{"compound": "Zr4N4Cl3Br", "system": "sheet", "method": "HSE06", "remark": "doubtful", "ionization energy [eV]": 7.1}
{"compound": "HfGeW2O10", "space_group": "Pmm2, orthorhombic", "method": "PET-OMat-S (machine-learned potential)", "V/N [Å³/atom]": 13}
{"compound": "PdCoPt3Ni3", "space_group": "P-4m2, tetragonal", "method": "PBEsol", "DOS within ~0.2 eV of EF [states/eV per atom]": 1.167, "spin polarisation near the Fermi level [%]": -55.26, "largest local magnetic moment (spin contribution) [μB]": 2.034}
{"compound": "Pb2ZrHfO6", "space_group": "P4/mmm, tetragonal", "method": "PBE", "formation energy from the elements [eV atom⁻¹]": -2.4}